DFT results

| Crystal | Space group | Case | Functional | Remark | Result |
|---|---|---|---|---|---|
| In-Ga-O in the amorphous phase (In:Ga at. ratio 3:1) | - | O atom (neighbours In at 2.13 Å (which has 6 O), In at 2.17 Å (5 O), In at 2.19 Å (5 O), In at 2.27 Å (6 O); 3.29 Å from the defect) at an O vacancy holding one H (charge 0; as H on metal; the missing O was bonded to 4 In; nearest metals In at 1.9 Å, In at 2.0 Å, In at 2.4 Å, In at 3.8 Å and In at 3.8 Å) | HSE06 on r²SCAN geometries | a learned potential made the glass; it may ionize in a larger cell; this form is never the stable one in HSE06 | l = 0 component of the spin population in the atom's PAW augmentation sphere 0.006 electrons; p-projected spin density integrated over the atomic PAW sphere 0.036 electrons |
| O dangling bond (backed by one Ge) with added H near the interface of GeO2 on Ge(001) (model 2) | - | in the amorphous GeO2, 4.3 Å away from interface 2 | r²SCAN | one site in one model; shallow levels aren't counted; a lower structure may be missing; includes a wider rearrangement of the stack | single stable charge state over the full range of E_F in the Ge gap 0.00 e |
| gas-phase reaction As(SH)3 → As(SH)2 + SH | - | - | r²SCAN-D4//PBE0-D3(BJ) | not checked against measurements | BDE_298 233.2 kJ mol⁻¹ |
| bare C54-TiSi2(001) | - | reaction MoO2Cl2 → MoO2Cl2* (between the inhibitors) at a full inhibitor layer of pyridine (bound by pyridine → C5H4N* + H*; 3.8 per nm²), 1.57 nm² cell | r²SCAN+rVV10 | not checked against measurements; a lower path may exist; the adsorbed precursor is ionized, so this holds only at about one per cell; the slab has a lower form; the top may be a constrained point on the way into the layer | ΔE‡ (from the adsorbed state) 0.21 eV |
| amorphous HfO2 with 6.7 OH per nm² | - | reaction O-H* + HfCp2Me2 → O-Hf(C5H5)Me2* + CpH (HfCp2Me2 = bis(cyclopentadienyl)dimethylhafnium), 1.19 nm² cell | ωB97M-V//r²SCAN+rVV10 | r2SCAN+rVV10 missed its lab check on barriers; one patch of a glass that a learned potential made | ΔE‡ (from the adsorbed state) 1.36 eV; ΔE_TS (vs. separated reactants) 0.05 eV |
| the reaction CH3CH* → CH2CH* + H* on Si-terminated TaSi2(10-12) | - | - | harmonic transition-state theory on rev-vdW-DF2 | this method missed its lab check on barriers | log10 of the rate constant of the forward reaction in s⁻¹ at 200 °C 6.7; log10 of the rate constant of the forward reaction in s⁻¹ at 300 °C 7.7; log10 of the rate constant of the forward reaction in s⁻¹ at 400 °C 8.4; log10 of the site-normalized backward rate constant in s⁻¹ at unit coverages, 300 °C 7.2 |
| the reaction cyclo[CH2CH2CH2CH2CH]* → cyclo[CH2CH2CH2CHCH]* + H* on Si-terminated hexagonal MoSi2(10-11) | - | - | optB88-vdW//rev-vdW-DF2 | the same calculation in rev-vdW-DF2 missed its lab check | barrier height from the adsorbed reactant to the transition state 1.42 eV |
| rutile TiO2 with 1 Ga for Ti and 1 Ta for Ti in 16 formula units | - | lowest arrangement found, stress-free, space group Fmmm, the ideal rutile cell's axes a ≤ b, single domain at 0 K and fixed strain | r²SCAN+rVV10 with PBEsol's Born charges and ε∞ | this method missed its lab check; functionals disagree over twofold along one direction; undoped rutile TiO2 comes out much too soft | average total (electronic + ionic) dielectric constant 299; static ε_r (E ∥ a) 292; static permittivity ε_b 292; total (ionic + electronic) dielectric constant in the c direction 314 |
| vacuum-separated Hf0.5Zr0.5O2 (001) slab containing 2 cation planes and constructed from the tetragonal structure (space group P42/nmc) | - | indexed on a 3.6 × 3.6 × 5.2 Å cell, Hf and Zr in alternate planes, in-plane lattice relaxed, with areas as cut, bare, held to its symmetry | HSE06 on r²SCAN+rVV10 geometries | not checked against measurements | relative energy of the parent bulk polymorph, referenced to bulk monoclinic P21/c 124.3 meV per cation |
| ZrCl4 adsorbed on α-cristobalite SiO2(101) with 4.9 F per nm² | - | molecular adsorption, coverage 0.61 nm⁻² | ωB97M-V//r²SCAN+rVV10 | not checked against measurements | energy of adsorption, negative when adsorption is favorable -0.49 eV |
| adsorbate-free Mo(110) | - | C atom (bonded to 2 H and 2 C, and to Mo of the surface) of intact adsorbed butanal, adsorbate coverage of 0.89 per nm² | PBEsol ΔSCF on r²SCAN+rVV10 geometries | its lab check passed, but had no case like this | C 1s core-electron binding energy (CEBE) from E_F on a scale anchored to one measured line 285.12 eV |
| the gas-phase reaction Si(CH3)3(NHSi(CH3)3) + Si(OH)(CH3)(OSiH3)2 → Si(CH3)(OSiH3)2(OSi(CH3)3) + Si(CH3)3(NH2) | - | second reactant: a molecular model of a silanol beside a methyl; surface modeled: a low-k organosilicate | transition-state theory with Eckart tunneling on PW6B95-D3(BJ)//ωB97X-D3(BJ) | not checked against measurements | common logarithm of the high-pressure limiting rate coefficient in cm³ molecule⁻¹ s⁻¹ at 100 °C -26.9; common logarithm of the high-pressure limiting rate coefficient in cm³ molecule⁻¹ s⁻¹ at 200 °C -25.1; common logarithm of the high-pressure limiting rate coefficient in cm³ molecule⁻¹ s⁻¹ at 300 °C -23.9; common logarithm of the high-pressure limiting rate coefficient in cm³ molecule⁻¹ s⁻¹ at 400 °C -23.1 |
| organosilica glass (SiCOH) with Si:CH3 = 3:2 (model composition Si27C18O45H54) | - | reaction Si-O + HF → Si-F + H-O of one molecule with one Si-O bond, on average for 3 bonds taken as representative | r²SCAN on r²SCAN+rVV10 geometries | the same calculation in r2SCAN+rVV10 missed its lab check on reaction energies; the glass is a bond-switching model | overall reaction energy from the free gas molecule and guest-free glass to the product (negative if downhill) -0.25 eV |
| aqueous cleavage of the Si-N bond of Si(SiH3)(NH2)2-NHSiH3 (a cluster model of silicon-rich nitride) by water | - | 3 additional explicit water molecules, pure water, associative mechanism | ωB97M-V/SMD//B3LYP-D4 | this method missed its lab check | electronic energy ΔE of the third reaction intermediate (adduct) measured from the separated reactants -49.1 kJ mol⁻¹; electronic energy of TS4 (Si–N bond cleavage) relative to the separated reactants -41.4 kJ mol⁻¹; relative electronic energy of the product complex (separated reactants set to zero) -97.5 kJ mol⁻¹ |
| amorphous indium gallium zinc oxide with an atomic ratio of In:Ga:Zn = 2:1:1 | - | O atom (bonded to 1 In, 2 Ga and 1 Zn; 2.48 Å from the defect) at interstitial H (charge -1; as H on metal; nearest metals Ga at 1.7 Å, Ga at 1.7 Å, Ga at 2.8 Å, Ga at 3.1 Å and Zn at 3.3 Å) | HSE06 on r²SCAN geometries | such values missed their lab check; a learned potential made the glass; usually not the lowest form at this charge | ¹⁷O QCC (C_Q) 4.58 MHz |
| an isolated pair of neutral Na and W atoms | - | lowest electronic state found, relative to the separate atoms | scalar-relativistic MP2 | not checked against measurements; lacks spin-orbit coupling, which matters here | V(r = 0.9 Å) 142.6 eV; V(r = 1 Å) 94.39 eV; V(r = 1.1 Å) 62.83 eV; V(r = 1.2 Å) 41.67 eV; V(r = 1.3 Å) 27.90 eV; V(r = 1.4 Å) 19.02 eV |
| NH2N* → NHN* + H* on Ru(0001) | - | - | r²SCAN+rVV10//rev-vdW-DF2 | the same calculation in rev-vdW-DF2 missed its lab check | barrier height from the adsorbed reactant to the transition state 1.13 eV |
| amorphous InGaZnO4 of low density (5.24 g/cm³) | - | O atom (bonded to 2 In, 1 Ga and 1 Zn; 3.42 Å from the defect) at interstitial H (charge +1; as a hydroxyl; nearest metals In at 2.6 Å, In at 2.7 Å, Ga at 3.0 Å, Ga at 3.1 Å and Zn at 3.1 Å) | r²SCAN | such values missed their lab check; a learned potential made the glass | ¹⁷O QCC (C_Q) -2.51 MHz; η_Q 0.87 |
| [Cu(NO3)(OH)(H2O)3] in aqueous solution | - | square pyramidal, doublet, ligand bound by 1 O; ligand, in any protonation state: nitrate | ωB97M-V/SMD//B3LYP-D4 with no outer waters | - | ε_HOMO -10.114 eV; E_LUMO (possibly a diffuse state) -0.394 eV; continuum solvation energy -166.1 kJ mol⁻¹; dipole moment μ 12.13 D |
| NiSi2 | Fm-3m | W_i center | RPBE | not checked against measurements; the real crystal may never be dilute in its defects | E_f − E_f,min for W sites, Ni-rich limit bounded by zero native defect formation energy 0.00 eV; E_f − E_f,min for W sites, Si-rich limit bounded by zero native defect formation energy 1.00 eV; relative formation energy of W (most stable site = 0) at chemical potentials midway between the two limits 0.34 eV |
| alpha-Al2O3 | R-3c | Zn on Al's site, charge -1, no free-carrier scattering, 1e20 defects/cm³, averaged over directions | HSE06 (partly with r²SCAN force constants) + T-matrix and Boltzmann transport | the same calculation in r2SCAN missed its lab check on dopants that give free carriers; the defect's scattering is probably a little low | relative decrease in lattice thermal conductivity κ_L at room temperature 19 %; extra thermal resistivity at room temperature 6.3 m K/kW |
| adsorbate-free Rh(111) | - | O atom (bonded to Ru) of intact adsorbed RuO4, adsorbate coverage of 1.01 per nm² | r²SCAN on r²SCAN+rVV10 geometries | partly dissociated, with a bond stretched by over 18%; at best metastable, as a reacted form is lower | ground-state q_Bader(O) -0.57 e; Bader charge on O in the core-hole state, including the charge of the hole -0.49 e; ΔN_Bader of the adsorbate (core-hole state minus ground state, overestimates charge transfer) 0.97 |
| hydrogen-terminated 4H-SiC(11-20) surface | - | neutral N atom on C's site, surface cell area 1.07 nm² | r²SCAN+rVV10 | includes a rearrangement of the surface | average nitrogen–host bond length (nitrogen in the second atomic layer) 1.78 Å |
| Si0.5Ge0.5(100) (2×1) reconstruction with one H on each atom of the dimers | - | etch step H2O2(g) → H2O (near the surface, with no covalent bond to it) + O (on its neighbour Si and the site's own Ge), with the surface's Si-Ge (the named bond) parted (the first reaction of H2O2 near the Ge-Si dimer bond of (*Ge)2(*SiH)GeH), surface unit cell of 1.22 nm² | transition-state theory on RPBE//r²SCAN+rVV10 | r2SCAN+rVV10 missed its lab check on barriers; another bond may react more easily; one random arrangement of the alloy | log10 of the rate of passing over the activation barrier in s⁻¹ per available site, gas reactant at 1 Torr, 25 °C -11.1; log10 of the rate of passing over the activation barrier in s⁻¹ per available site, gas reactant at 1 Torr, 250 °C -5.3; log10 of the rate of passing over the activation barrier in s⁻¹ per available site, gas reactant at 1 Torr, 600 °C -2.0 |
| gas-phase reaction InMe2(NMe2) → InHMe2 + MeN=CH2 | - | - | ωB97M(2)//PBE0-D3(BJ) | not checked against measurements | one-step enthalpy of the transition state relative to the reactants at 298 K 144.9 kJ mol⁻¹ |
| In-Zn-O in the amorphous phase (In:Zn at. ratio 1:2) | - | Zn atom (bonded to 4 O at 1.92 to 2.11 Å) (the lower in coupling of 2 such), quenched, defect-free, sample ID 1 | r²SCAN | such values missed their lab check; a learned potential made the glass; the sign means little, as η is near 1 | nuclear quadrupole coupling constant C_Q of ⁶⁷Zn -20.7 MHz; η_Q 0.98 |
| a-Al2O3 on a-SiO2 | - | O atom (bonded to 1 Si at 1.60 Å and 1 Al at 1.76 Å with an angle of 143°; 1.4 Å into the amorphous SiO2 from the interface) in a stack | HSE06 ΔSCF | atoms' shifts narrowly missed their lab check; one small model of the interface; includes this model's interface dipole | O 1s BE shift (reference: mean peak position inside the amorphous Al2O3 film) -0.62 eV |
| a-SiCN:H with 39 at.% H (modeled as Si36N22C28H54) | - | reaction Si-CH3 + HF → Si-F + CH4 of one molecule with one Si-CH3 bond, at the bond with the lowest TS energy found | PBE0-D3(BJ) on r²SCAN+rVV10 geometries | barely checked against measurements; the glass is a bond-switching model; probably about 0.2 eV too low, to judge by coupled cluster on molecules | energy barrier relative to the most stable pre-reaction complex at the bond 1.85 eV |
| cyclic adsorbate cyclo[CH2CH2CH2CH2CH2CH2] on a Cu(111) slab | - | - | rev-vdW-DF2 | this method missed its lab check on binding energies | harmonic ΔG_ads at 200 °C, 10 Pa 0.57 eV; harmonic ΔG_ads at 300 °C, 10 Pa 0.79 eV; harmonic ΔG_ads at 400 °C, 10 Pa 1.00 eV |
| an isolated pair of neutral B and V atoms | - | lowest electronic state found, head-on collision, by centre-of-mass energy | scalar-relativistic PBE0 | not checked against measurements | minimum interatomic separation R_min in a collision at 1 eV 1.370 Å; minimum interatomic separation R_min in a collision at 3 eV 1.270 Å; minimum interatomic separation R_min in a collision at 10 eV 1.093 Å; minimum interatomic separation R_min in a collision at 30 eV 0.903 Å; minimum interatomic separation R_min in a collision at 100 eV 0.692 Å; minimum interatomic separation R_min in a collision at 300 eV 0.4963 Å |
| CH3CH2CH3* → CH3CH2CH2* + H* on Co(0001) | - | - | rev-vdW-DF2 | - | d(C–H) at the transition state for the bond being cleaved 1.63 Å; imaginary frequency of the transition state (magnitude, rigid slab) 872 cm^-1; net atomic Bader charges summed over the adsorbate in the transition state -0.21 e; ZPVE correction to the forward barrier height -0.16 eV |
| wurtzite GaN | - | F_i-F_i pair, charge -1, spin 1/2, about Cs symmetry, nucleus: Ga with 4 N at 1.92 to 1.95 Å, 4.02 Å from the atom with the most spin, mean of 2 alike | DD-PBE0 on HSE06 geometries | - | ⁶⁹Ga quadrupole coupling constant -4.64 MHz; integrated spin magnetization in the atom's Voronoi volume 0.002 electrons |